Calculated properties

formula, symmetry, case, method, maximum distance from Ag to its first-shell neighbors [Å], strain along the (001) plane normal [%]
MgAg2MnO4, P2/m, -0.75% biaxial strain in the (001) plane, HSE06 hybrid DFT, 2.090, 0.268
weberite-type Ag2Te2O7, -, ε_biax = +0.75% in the (001) plane, r2SCAN meta-GGA, 2.782, -0.807